| compound | space group | system | functional | remark | result | expt. |
|---|---|---|---|---|---|---|
| Mg2Zn3Te5 | I-4m2 | +1.5% uniaxial strain along [110], other dimensions held | HSE12s | - | calculated energy gap 2.45 eV | - |
| MgZrPdZn | No. 216 | - | r²SCAN | - | electron-phonon coupling parameter 0.362; electron mean free path at 300 K 6.285 nm | - |
| In4NP3 | No. 8 | - | PET-OMat-S (machine-learned potential) | - | E_form -0.09 eV per atom | - |
| TiTa2Sb | No. 40 | - | PBEsol | without LO-TO splitting | top zone-centre optical mode 276 cm-1 | - |
| Cu3Sn | No. 194 | under biaxial strain of +3% in the (11-20) plane, other dimensions fixed | HSE06 | without LO-TO splitting | top zone-centre optical mode 176 cm-1 | - |
| wurtzite cadmium monosulfide | No. 186 | +4.5% isotropic strain within the (0001) plane | PBEsol | - | calculated energy gap 0.94 eV | unstrained CdS (hexagonal, P63mc): band gap 2.53 eV |
| stannite-type Cu2HgSnTe4 | - | +0.75% isotropic strain within the (001) plane | HSE06 | - | calculated minimum direct band gap 0.422 eV; total energy per atom referenced to zero strain 0.599 meV per atom; average in-plane stress (tensile positive) 0.454 GPa | - |
| AlPS4 (aluminium thiophosphate) | No. 82 | +0.5% isotropic strain within the (001) plane | PET-OMat-S (machine-learned potential) | - | total energy per atom referenced to zero strain 0.059 meV per atom; average in-plane stress (tensile positive) 0.079 GPa | - |
| AgCdAsS4 | No. 82 | - | PBEsol | - | bulk elastic modulus 35 GPa | - |
| SrY2Ag2Au | No. 107 | - | r²SCAN | - | cell volume per atom 25.1 Å^3/atom | - |
| K3MgCdBiO6 | No. 5 | - | HSE06 | - | lowest Γ-point phonon frequency excluding acoustic modes (imaginary reported as negative) 93.50 cm-1 | - |
| 2H-silver aluminium oxide | - | -0.75% isotropic strain within the (11-20) plane | r²SCAN | - | a-axis length 2.867 Å; unit-cell edge length c 12.17 Å; ρ_calc 6.363 g/cm^3; mean nearest-neighbour (NN) spacing 1.951 Å; distance from aluminum to the closest atom in its first coordination shell 1.903 Å; longest Al–neighbour distance in the first coordination sphere 1.916 Å | unstrained AgAlO2 (2H, P63/mmc): a = 2.896, c = 12.219 Å (single crystal, X-ray diffraction) |
| La2InGe3Al4 | No. 38 | - | PBEsol | - | ρ_calc 5.692 g/cm^3; mean nearest-neighbour (NN) spacing 2.750 Å; a-axis length 5.992 Å; unit-cell parameter b 6.010 Å; unit-cell edge length c 11.64 Å; mean bond length between the Ge site and its 5 nearest neighbours 2.628 Å | - |
| cubic tetranickel nitride | - | under biaxial strain of -2.4% in the (001) plane, other dimensions fixed | PBEsol | without LO-TO splitting | top zone-centre optical mode 664 cm-1 | - |
| GaAl3BAs5 | R3m | +0.75% biaxial strain in the (0001) plane | r²SCAN | - | total energy per atom referenced to zero strain 1.279 meV per atom; average in-plane stress (tensile positive) 1.277 GPa | - |
| Zr2SnS2Se4 | No. 156 | +1.2% axial strain in the [11-20] direction | r2SCAN+D3(BJ) | - | average Poisson strain -0.254 % | - |
| Nb2ZnCl6 | No. 12 | - | rVV10 | without LO-TO splitting | top zone-centre optical mode 335 cm-1 | - |
| CuTaO3 | No. 148 | - | PBEsol | - | E_form -2.03 eV per atom | - |
| SnGe4C | No. 119 | at 3 GPa | r²SCAN | without LO-TO splitting | top zone-centre optical mode 511 cm-1 | - |
| CsBaF3 | R3c | - | r²SCAN | without LO-TO splitting | top zone-centre optical mode 377 cm-1 | - |
| HfTa2WO10 | No. 75 | constrained to the HfV2WO10 lattice | LDA | - | calculated minimum direct band gap 1.936 eV | - |
| FeNi5 | P-6m2 | - | AM05+SOC | - | D(E) averaged from about 0.2 eV below to about 0.2 eV above EF 1.476 states/eV per atom; max. atomic spin moment ms 2.431 μB; max. abs. orbital moment on a single atom 0.066 μB | - |
| SnHg3S4 | No. 215 | - | HSE06 | - | lowest Γ-point phonon frequency excluding acoustic modes (imaginary reported as negative) 23.07 cm-1 | - |
| ScHfZnGa | No. 99 | - | PBEsol | - | resistivity ρ at 300 K 34.7 micro-ohm cm | - |